We ran WC on ordered AlAs0.5Sb0.5 in P3m1, trigonal and found that its formation energy from the elements is -0.27 eV/atom.
We ran DFT-PBEsol on NbRe3 in P4/mmm and found that its formation energy from the elements is 0.02 eV/atom.
When Mo4 Ti1 in Fmmm, orthorhombic is calculated with PET-MAD-S 1.6 (machine-learned potential), the formation energy from the elements is -0.06 eV/atom.
We ran DFT (r2SCAN) on Ga1 La6 Mg1 in P4/mmm, tetragonal and found that its formation energy from the elements is -0.17 eV/atom.
We ran DFT-PBEsol on As1 Mg3 P1 in Cmme, orthorhombic and found that its formation energy from the elements is -0.46 eV/atom.
We ran DFT-PBEsol on Cu1 Hg1 O2 in P3m1, trigonal and found that its formation energy from the elements is -0.26 eV/atom.
We ran DFT-PBEsol on Al3 As1 In1 P3 in Cm, monoclinic and found that its formation energy from the elements is -0.44 eV/atom.
When C1 W1 (α, P-6m2) is measured, the formation enthalpy is -9.67 kcal/mol (298.15 K). When C1 W1 in P63mc, hexagonal is calculated with DFT (r2SCAN) (remark: doubtful: it includes the strain energy of another functional's geometry), the formation energy from the elements is 0.39 eV/atom.
When ZrSiC2 in Pm is calculated with RPBE (remark: doubtful: it includes the strain energy of another functional's geometry), the formation energy from the elements is -0.25 eV/atom.
We ran MACE-MPA-0 (machine-learned potential) on Pb2SnHf3O9 in P-3m1 and found that its formation energy from the elements is -2.67 eV/atom.
When Li1 Na1 S4 Y2 in P1, triclinic (P1 ordering) is calculated with DFT-PBEsol (remark: doubtful: it relaxed to a cell whose proportions differ from the given one's by over 8%), the formation energy from the elements is -1.86 eV/atom.
We ran DFT (r2SCAN) on Eu1 Hf1 Na1 O6 W1 in F-43m, cubic (remark: doubtful: it includes the strain energy of another functional's geometry) and found that its formation energy from the elements is -2.96 eV/atom.
We ran DFT-PBE on Br1 Cs2 I1 O6 in Cm, monoclinic (remark: doubtful: it includes the strain energy of another functional's geometry) and found that its formation energy from the elements is -0.69 eV/atom.
In the lab, Si3N4 (β, P63) shows a formation enthalpy of -852 kJ/mol. When willemite-II Si3N4 is calculated with LAK (remark: doubtful: it includes the strain energy of another functional's geometry), the formation energy from the elements is -1.16 eV/atom.
When GdCuInO4 in I4mm is calculated with DFT-PBEsol, the formation energy from the elements is -1.92 eV/atom.
We ran DFT-PBEsol on SrCd2PSb in P3m1 and found that its formation energy from the elements is -0.52 eV/atom.